DFT results

We ran r2SCAN meta-GGA on an In atom (bonded to 5 O and 1 H; to 5 O without the defect; 2.09 Å from the defect) at interstitial H (charge -1; as H on metal; nearest metals In at 1.9 Å, In at 2.1 Å, In at 2.9 Å, In at 3.0 Å and Zn at 3.4 Å) in amorphous indium gallium zinc oxide with an atomic ratio of In:Ga:Zn = 4:1:1 (remark: not checked against measurements; a learned potential made the glass; usually not the lowest form at this charge; without the cell's charged background, about 0.2 eV higher per unit of positive charge; with the core hole its sign may differ) and found that its initial-state In 1s core-level binding energy shift relative to the In average in the defect-free film is 0.14 eV and its initial-state chemical shift of the In 1s XPS binding energy from the same atom's defect-free value is -0.41 eV.
We ran r2SCAN+rVV10 on P21/c ZrO2 with N substituting on 3.12% of anion sites, charge-balanced by O vacancies at 1.56% site concentration (no external stress, supercell composition Zr32O61N2) (remark: not checked against measurements) and found that its polycrystalline bulk modulus in the Hill approximation is 190 GPa and its G_VRH is 93 GPa.
We ran HSE06 (relaxed in HSE06) on O_i defect in amorphous In-Ga oxide, cation ratio In:Ga = 1:5 (at a site where it rests at charge 0 as a peroxide ion, with O bonded to Ga at 1.94 Å, Ga at 1.95 Å, and O bonded to Ga at 1.94 Å) (remark: a learned potential made the glass; not checked against measurements, and a related check on crystals missed; one site in one model; includes a lasting rearrangement of the glass) and found that its defect correlation energy U_eff is -0.97 eV.
We ran GGA-PBEsol on a pseudomorphic Zn overlayer on clean TiC(100) (remark: the same calculation in r2SCAN+rVV10 missed its lab check on wetting) and found that its wetting energy per atom for monolayer 1 (relative to unstrained bulk metal, negative if wetting is favorable) is 0.09 eV, its energy cost per atom of growing monolayer 2 from strain-free bulk metal is -0.09 eV, its energy cost per atom of growing monolayer 3 from strain-free bulk metal is -0.04 eV, its first-monolayer wetting energy per unit area relative to the bulk metal (negative = wetting) is 0.16 J m-2 and its adsorption energy per atom of the first monolayer, free-atom reference (positive = exothermic) is 1.49 eV.
When gaseous IrMeF2 (name: difluoro(methyl)iridium) is calculated with ωB97X-D3(BJ), the distance between Ir and C is 2.013 angstrom, the centre-to-ligand Ir–F distance is 1.848 angstrom, the minimum C-Ir-F angle is 94 °, the max. bond angle C-Ir-F is 96 ° and the ∠F–Ir–F is 169 °.
When Ti at the Hf position (Ti_Hf) in HfZrO4 (HZO) in Pc (polar orthorhombic phase, Hf and Zr in alternate (001) planes, charge +1, spin 1/2, about C1 symmetry, nucleus: Hf with 7 O at 2.09 to 2.24 Å, 2.13 Å from the atom with the most spin) is calculated with r2SCAN on HSE06 geometries (remark: a lower, rearranged state exists), the Voronoi spin population of the atom is -0.009 electrons.
We ran GGA-PBEsol on ZrO2 + 6.25 at.% Gd + 6.25 at.% Nb (cation basis), orthorhombic Pbca, antipolar (0 GPa, Zr28Gd2Nb2O64 quasirandom supercell, single configuration) (remark: not checked against measurements) and found that its total energy difference with respect to the polar Pca2_1 polymorph is -10.3 meV per formula unit.
We ran HISS on As on N's site next to interstitial H in wurtzite GaN in P63mc (net spin 1 μB at charge 0 and 0 μB at charge -1, in a metastable form at charge 0) (remark: one charge is never the lowest (negative U)) and found that its mass-weighted structural difference ΔQ = (Σ mi ΔR_i²)^½ between charge states 0 and -1 is 1.97 amu^½ Å and its maximum displacement of any atom between the q = 0 and q = -1 geometries is 0.22 angstrom.
We ran GGA-PBEsol on a (111) superlattice of perovskite SrTiO3 and LaScO3 (1 and 1 cation planes in turn, stress-free, space group Pc) (remark: not checked against measurements) and found that its lowest zone-centre optical mode frequency (40-atom cell, LO–TO splitting neglected) is 71 cm⁻¹ and its max. optical phonon freq. at Γ (40-atom cell, no NAC) is 742 cm⁻¹.
When a H interstitial defect next to a H interstitial defect (H_i–H_i) in h-boron nitride in P6_3/mmc (at the measured lattice, charge -1, spin 1/2, about C2h symmetry, nucleus: N with 3 B at 1.44 to 1.46 Å, 3.15 Å from the atom with the most spin, mean of 4 alike) is calculated with r2SCAN on HSE06 geometries (remark: this charge is never the stable one; in a test radical the isotropic part was over 25% off the all-electron value), the ¹⁴N isotropic hyperfine coupling constant is 0.18 MHz and the dipolar hyperfine coupling T of ¹⁴N (A∥ = A_iso + 2T) is 0.26 MHz.
When gaseous Co(tmeda)Cl2 (tmeda: tetramethylethylenediamine) is calculated with ωB97M-V//PBE0-D3(BJ), the 2S+1 of the ground state is 4.
When PO adsorbed on Al-terminated Al3Ta(110) is calculated with rev-vdW-DF2, the closest O(ads)–Al(surf) contact is 1.78 angstrom, the closest P(ads)–Al(surf) contact is 2.35 angstrom, the closest P(ads)–Ta(surf) contact is 2.63 angstrom and the O-P bond length of the adsorbed species is 1.67 angstrom.
When CCHCHCHC on O-precovered Mo(110) (10.7 O/nm²) (slab cell with a surface area of 1.12 nm²) is calculated with rev-vdW-DF2 (remark: this method missed its lab check on clean surfaces; the layer rearranges into a higher form than its reference, and a lower one may exist; the layer has a lower arrangement that the search missed), the E_f (vs. CH4(g), H2(g)) is 4.65 eV and the shift in adsorption energy vs. the clean surface (positive if weaker) is 1.01 eV.
When the decomposition CH3CH(CH3)NCHCNC(CH2)CH3* → CH3CH(CH2)NCHCNC(CH2)CH3* + H* over Ni-terminated δ-Ni2Si(100), indexed with b < a < c is calculated with rev-vdW-DF2 (remark: this method missed its lab check), the forward activation barrier from the adsorbed reactant is 0.84 eV.
We ran ωB97M-V//ωB97X-D3(BJ) on the reactant complex of the gas-phase abstraction GeCl2 + SiH3 → GeCl + SiH3Cl (doublet) (remark: not checked against measurements) and found that its relative enthalpy at 298 K (vs. separated reactants) is -112.7 kJ/mol.
When the reaction [C7H5O]* + MoCl5 → Cl* + [C7H5O]MoCl4* at a full inhibitor layer of benzaldehyde (bound by benzaldehyde → C7H5O* + ½ H2; 2.0 per nm²) on pristine W(110) (1.48 nm² slab cell, gas phase at 10 Pa) is calculated with transition-state theory on optB88-vdW//r2SCAN+rVV10 (remark: not checked against measurements; with estimated vibrations), the Arrhenius parameter Ea for the rate constant from the adsorbed state at 400 °C is 1.08 eV, the log10 of the first-order rate constant for reaction of the adsorbed species, in s⁻¹, at 400 °C is 5.1, the decadic logarithm of the reverse reaction rate constant, k in s⁻¹, at 400 °C is 4.1 and the log10 of the site-normalised forward rate (s⁻¹) at 400 °C, reverse step neglected is 3.9.
We ran r2SCAN+rVV10//rev-vdW-DF2 on the H-transfer step from adsorbed RuH2(PF3)2 to the Ru(0001) surface, RuH2(PF3)2* → RuH(PF3)2* + H* (remark: this method puts whole depositions too far uphill; a ligand is bound by another atom than usual; a bond is so stretched that an adsorbate may be little more than its pieces) and found that its reaction energy with each species adsorbed separately is -0.05 eV.
When the gas-phase reaction Co(CF3)(CO)4 → Co(CO)4 + CF3 is calculated with CCSD(T)//PBE0-D3(BJ) (remark: a large T1 diagnostic), the BDE_298 is 229.2 kJ/mol.
When Al at the Σ9 (221)[1-10] symmetric tilt grain boundary in fcc Rh (substituting for Rh 2.4 Å from the boundary plane, one solute atom per 0.87 nm²) is calculated with r2SCAN meta-GGA (remark: this method missed its lab check), the E_seg vs. substitutional solute in bulk Rh (E_seg < 0: segregation favored) is 0.08 eV.
We ran PBE0-D3(BJ) on r2SCAN+rVV10 geometries on the reaction Si-H + H2 → Si-H + H2 of one molecule with one Si-H bond in hydrogenated amorphous silicon carbide (SiC:H) with 42% H (modelled as Si40C44H60) (lowest found in a search over such bonds) (remark: the same calculation in r2SCAN+rVV10 missed its lab check on reaction energies; the glass is a bond-switching model; an exchange, so it measures only a rearrangement of the glass) and found that its E_products − E_reactants (free molecule and empty glass as reactants, byproduct removed to the gas phase) is 0.00 eV.
When the gas-phase DEA reaction HfBr4 + e⁻ → HfBr3 + Br⁻ is calculated with ωB97M-V//ωB97X-D3(BJ) (remark: not checked against measurements), the thermochemical threshold at 0 K is 1.20 eV.
When a Ge dangling bond (backed by two Ge and one O) near the interface of SiO2 on Ge(001) (0.6 Å into the Ge from interface 1, total charge 0, reaction: Ge• + H2 → Ge-H + H) is calculated with r2SCAN + harmonic transition-state theory (remark: one path at one site in one model; the released atom ends up bonded, not free; only H's modes are counted; no tunnelling; not checked against measurements), the deuterium kinetic isotope effect (kH/kD) on the forward rate constant at 125 °C is 4.2 and the deuterium kinetic isotope effect (kH/kD) on the forward rate constant at 400 °C is 2.8.
When a Ga atom (bonded to 4 O; 3.99 Å from the defect) at interstitial H (charge -1; as a hydroxyl; nearest metals Zn at 2.4 Å, Ga at 2.5 Å, Ga at 2.5 Å, In at 2.7 Å and Zn at 3.2 Å) in non-crystalline InGaZnO4 is calculated with HSE06 on r2SCAN geometries (remark: such values missed their lab check; a learned potential made the glass; metals trap two of the electrons, and in HSE06 such forms are almost never as stable as charge +1; includes a lasting rearrangement of the glass), the C_Q (e²qQ/h) of ⁷¹Ga is 13.6 MHz.
When the band of the Si-N stretch of NH2 bonded to Si (mixed with the motion of the slab's own bonds; 3 modes per cell) at the reacting site after the step N-H* + MoF6 → N-MoF5* + HF on β-Si3N4(0001) covered with NH2 (6.0 nm⁻²) and NH (6.0 nm⁻²) (1.5 nm² per periodic cell) is calculated with GGA-PBEsol (remark: not checked against measurements; the product may have lower forms; rough, from few k-points), the integrated IR absorption intensity per cell, summed over both in-plane polarisations is 360 km/mol.